DFT results

According to r2SCAN on HSE06 geometries, the Y_Hf–Cu_i pair in monoclinic HfO2 [P21/c, monoclinic] (charge +1, spin 1/2, about C1 symmetry, nucleus: O with 1 Cu at 1.91 Å, 2 Hf at 2.10 to 2.18 Å and 1 Y at 2.26 Å, 1.91 Å from the atom with the most spin) has a quadrupolar coupling constant χ of oxygen-17 of -4.06 MHz and a net unpaired spin inside the atomic Voronoi polyhedron of 0.105 electrons.
At the r2SCAN on HSE06 geometries level, the Ni_i defect in α-Al2O3 [R-3c, rhombohedral] (charge +3, spin 1/2, about Ci symmetry, nucleus: O with 4 Al at 1.89 to 2.09 Å and 1 Ni at 1.98 Å, 1.98 Å from the atom with the most spin, mean of 2 alike) shows a quadrupolar coupling constant χ of oxygen-17 of 2.36 MHz and a net unpaired spin inside the atomic Voronoi polyhedron of 0.117 electrons.
According to r2SCAN on HSE06 geometries, the W_Zr defect in baddeleyite (ZrO2) (charge 0, spin 1, about C1 symmetry, nucleus: O with 3 Zr at 2.17 to 2.28 Å and 1 W at 2.20 Å, 2.2 Å from the atom with the most spin) has a quadrupolar coupling constant χ of oxygen-17 of -1.66 MHz and a net unpaired spin inside the atomic Voronoi polyhedron of 0.039 electrons.
At the r2SCAN on HSE06 geometries level, the Al_Hf–W_Hf pair in HfZrO4 [Pc, monoclinic] (polar orthorhombic phase, Hf and Zr in alternate (001) planes, charge -1, spin 1, about C1 symmetry, nucleus: O with 1 W at 2.06 Å, 1 Hf at 2.13 Å and 1 Zr at 2.14 Å, 2.06 Å from the atom with the most spin) shows a quadrupolar coupling constant χ of oxygen-17 of 2.54 MHz and a net unpaired spin inside the atomic Voronoi polyhedron of 0.080 electrons.